{"compound": "beta-Ga2O3", "space_group": "C2/m", "system": "Hf-vacancy pair (Hf_Ga–V_Ga), on Ga bonded to 4 O at 1.84 Å on average and Ga bonded to 4 O at 1.84 Å on average, magnetization 1 μB per cell at charge -1 and 0 μB per cell at charge -2, not the lowest-energy form at charge -1", "method": "HSE", "remark": "it has rearranged away from the named sites; one charge is never the lowest (negative U); such energies were too low in their lab check", "classical (Franck-Condon) emission energy for radiative electron capture at charge -1 [eV]": 1.37, "vertical optical transition energy for electron ionization at q = -2 [eV]": 3.80}
{"compound": "diamond-cubic Ge", "space_group": "Fd-3m", "system": "P on Ge's site next to a vacancy of Ge, net spin 1 μB at charge 0 and 0 μB at charge -1", "method": "HSE", "remark": "the spin is unsure; depends on the cell's size; such energies were too low in their lab check", "classical (Franck-Condon) emission energy for radiative electron capture at charge 0 [eV]": 0.49, "vertical optical transition energy for electron ionization at q = -1 [eV]": 0.71, "vertical emission energy for recombination of a valence band hole with the defect in charge state -1 [eV]": 0.08, "E_abs for hole photoemission to the valence band from q = 0 (vertical) [eV]": 0.31}
{"compound": "m-HfO2", "system": "interstitial Fe atom (Fe_i), M_tot = 3 μ_B at q = +3, M_tot = 4 μ_B at q = +2", "method": "HISS", "remark": "a lower electronic state was found; the host also self-traps holes; such values missed their lab check", "vertical emission energy for recombination of a valence band hole with the defect in charge state +2 [eV]": 0.67, "E_abs for hole photoemission to the valence band from q = +3 (vertical) [eV]": 3.66}
{"compound": "α-Al2O3", "space_group": "R-3c", "system": "C-vacancy pair (C_O–V_O), M_tot = 1 μ_B at q = +1, M_tot = 0 μ_B at q = 0, metastable state at q = +1", "method": "r²SCAN", "remark": "such energies were too low in their lab check", "classical (Franck-Condon) emission energy for radiative electron capture at charge +1 [eV]": 2.65, "vertical optical transition energy for electron ionization at q = 0 [eV]": 5.12, "vertical emission energy for recombination of a valence band hole with the defect in charge state 0 [eV]": 2.03, "E_abs for hole photoemission to the valence band from q = +1 (vertical) [eV]": 4.50}
{"compound": "m-ZrO2", "system": "substitutional Ag on the Zr site (Ag_Zr), M_tot = 0 μ_B at q = -1, M_tot = 1 μ_B at q = -2", "method": "HSE", "remark": "such energies were too low in their lab check", "classical (Franck-Condon) emission energy for radiative electron capture at charge -1 [eV]": 2.01, "vertical optical transition energy for electron ionization at q = -2 [eV]": 4.38}
{"compound": "tetragonal rutile SnO2", "system": "substitutional Cu on the Sn site (Cu_Sn), M_tot = 4 μ_B at q = +1, M_tot = 3 μ_B at q = 0, metastable state at q = 0", "method": "HSE", "remark": "the spin is unsure; such energies were too low in their lab check", "classical (Franck-Condon) emission energy for radiative electron capture at charge +1 [eV]": 1.38, "E_abs for hole photoemission to the valence band from q = +1 (vertical) [eV]": 1.48}
{"compound": "AlN", "system": "antisite Al on the N sublattice (Al_N), M_tot = 2 μ_B at q = +2, M_tot = 3 μ_B at q = +1", "method": "HISS", "remark": "such values missed their lab check", "classical (Franck-Condon) emission energy for radiative electron capture at charge +2 [eV]": 1.90, "vertical optical transition energy for electron ionization at q = +1 [eV]": 4.59, "vertical emission energy for recombination of a valence band hole with the defect in charge state +1 [eV]": 2.03, "E_abs for hole photoemission to the valence band from q = +2 (vertical) [eV]": 4.72}
{"compound": "anatase TiO2", "space_group": "I41/amd", "system": "Ni on Ti's site, net spin 0 μB at charge 0 and 1 μB at charge -1", "method": "r²SCAN", "remark": "the same atoms are lower as another defect; such energies were too low in their lab check", "classical (Franck-Condon) emission energy for radiative electron capture at charge 0 [eV]": 0.76, "vertical optical transition energy for electron ionization at q = -1 [eV]": 2.30}
{"compound": "HfZrO4", "space_group": "Pc", "system": "substitutional Ag on the Hf site (Ag_Hf), M_tot = 0 μ_B at q = -1, M_tot = 1 μ_B at q = -2", "method": "DD-r2SCAN", "remark": "such values missed their lab check", "classical (Franck-Condon) emission energy for radiative electron capture at charge -1 [eV]": 3.14, "vertical optical transition energy for electron ionization at q = -2 [eV]": 5.33}
{"compound": "InGaZnO4", "space_group": "P2/m", "system": "Al-vacancy pair (Al_Zn–V_Ga), cation-ordered structure, total magnetic moment 1 μB for q = +1 and 0 μB for q = 0", "method": "DD-r2SCAN", "remark": "one charge is never the lowest (negative U); such values missed their lab check", "classical (Franck-Condon) emission energy for radiative electron capture at charge +1 [eV]": 0.26, "vertical optical transition energy for electron ionization at q = 0 [eV]": 3.37, "vertical emission energy for recombination of a valence band hole with the defect in charge state 0 [eV]": 0.72, "E_abs for hole photoemission to the valence band from q = +1 (vertical) [eV]": 3.82}
{"compound": "bixbyite In2O3", "system": "substitutional Au on the In site (Au_In), In site, CN = 6 (O), d_avg = 2.18 Å, M = 1 μB (q = +1), 0 μB (q = 0), metastable at q = 0", "method": "r²SCAN", "remark": "one charge is never the lowest (negative U); the host also self-traps holes; such energies were too low in their lab check", "vertical emission energy for recombination of a valence band hole with the defect in charge state 0 [eV]": 0.20}
{"compound": "diamond (C)", "system": "divacancy (V2) (V_C–V_C), M_tot = 0 μ_B at q = +2, M_tot = 1 μ_B at q = +1", "method": "HSE", "remark": "such energies were too low in their lab check", "classical (Franck-Condon) emission energy for radiative electron capture at charge +2 [eV]": 4.90, "vertical optical transition energy for electron ionization at q = +1 [eV]": 5.11, "vertical emission energy for recombination of a valence band hole with the defect in charge state +1 [eV]": 0.18, "E_abs for hole photoemission to the valence band from q = +2 (vertical) [eV]": 0.40}